Simulation summary

## Ag$_2$VO$_3$F (P2$_1$/c, monoclinic)
r2SCAN results
C46: -3.0 GPa

## Sr$_2$ZrSe$_4$ (Pbam, orthorhombic)
r2SCAN+rVV10 results
C11: 83.9 GPa
C12: 39.4 GPa
C13: 31.4 GPa
C22: 65.0 GPa
C23: 35.5 GPa
C33: 91.0 GPa

## Zr$_4$Ru$_3$Rh (Pmmm, orthorhombic)
r2SCAN results
C44: 74.2 GPa
C55: 61.4 GPa
C66: 61.4 GPa

## Cs3RhCl6 (C2/m)
r2SCAN+rVV10 results
C44: 8.5 GPa
C55: 12.8 GPa
C66: 3.3 GPa
C15: 7.3 GPa
C25: -7.2 GPa
C35: -4.0 GPa

## C$_{12}$H$_8$CuN$_5$S$_2$ (P-1, triclinic)
r2SCAN+rVV10 results
C44: 9.8 GPa
C55: 4.8 GPa
C66: 2.9 GPa
C14: 2.2 GPa
C15: -0.1 GPa
C16: -1.5 GPa

## SrCu$_2$Si (Pmmn, orthorhombic)
r2SCAN results
C44: 28.6 GPa
C55: 25.7 GPa
C66: 43.0 GPa

## Sc$_3$HfFe$_8$ (R3m, rhombohedral)
r2SCAN results
C11: 248 GPa
C12: 86.1 GPa
C13: 78.3 GPa
C33: 255 GPa
C44: 72.3 GPa
C14: -11.4 GPa

## Pd$_2$Al (Pnma, orthorhombic)
r2SCAN results
C11: 243 GPa
C12: 141 GPa
C13: 114 GPa
C22: 252 GPa
C23: 155 GPa
C33: 263 GPa

## V$_7$Sb$_3$O$_{24}$ (P1, triclinic)
r2SCAN+U results
C11: 76.2 GPa
C12: 0.4 GPa
C13: 22.5 GPa
C22: 76.0 GPa
C23: 24.6 GPa
C33: 56.1 GPa

## Sr2CoGa6 (C2/m)
r2SCAN results
C46: 9.1 GPa

## TiCr2AlC2 (P63/mmc)
r2SCAN results
C11: 353 GPa
C12: 64.2 GPa
C13: 82.4 GPa
C33: 339 GPa
C44: 132 GPa

## Y7In (Fm-3m)
r2SCAN results
C11: 61.2 GPa
C12: 33.4 GPa
C44: 37.2 GPa